perovskite-phase SrTiO3 with Pb occupying 4 of the Sr sites in 8 formula units, one quasi-random cell, stress-free
functional: r2SCAN+rVV10
remark: not checked against measurements
energy relative to 0.5 perovskite SrTiO3 + 0.5 perovskite PbTiO3: 18.8 meV per formula unit